Calculated properties

The (061) surface of LaIrSi2 [Cmcm] was studied in r2SCAN, where its surface formation energy equals 1.46 J m-2.

The (10-11) face of CsCaAs [P6$_{3}$/mmc] was studied in r²SCAN+rVV10, where its surface formation energy equals 0.11 J m-2.

Within PBE, the (110) face of Heusler ScCu$_{2}$Al is found to have a surface formation energy of 1.45 J m-2.

The (010) surface of AuZr3N2 [Cmcm] was studied in r2SCAN, where its surface formation energy equals 1.63 J m-2.

The (01-11) surface of SrAlSiH [P3m1] was studied in r²SCAN+rVV10 (remark: may be polar), where its surface formation energy equals 1.07 J m-2.

The (110) surface of Ba2Sb [I4/mmm] was studied in r²SCAN+rVV10, where its surface formation energy equals 0.44 J m-2.

Within r2SCAN, the (0001) surface of ZnAl2Rh2O7 [R3m] (remark: may be polar) is found to have a surface formation energy of 1.86 J m-2.

Within r²SCAN+rVV10, the (20-21) face of ThRu$_{3}$B$_{2}$ [P6/mmm] is found to have a surface formation energy of 2.49 J m-2.

The (011) face of orthorhombic Ca$_{2}$Si was studied in r²SCAN+rVV10, where its surface formation energy equals 0.91 J m-2.

Within r²SCAN+rVV10, the (110) face of Cs$_{2}$Cd$_{2}$O$_{3}$ [P2$_{1}$/m] is found to have a surface formation energy of 0.56 J m-2.

The (101) surface of C16 Zr2Ni [I4/mcm] (no spin) was studied in r2SCAN, where its surface formation energy equals 1.86 J m-2.

Within r²SCAN+rVV10, the (0001) face of Y$_{5}$H$_{7}$Se$_{4}$ [R3m] is found to have a surface formation energy of 0.59 J m-2.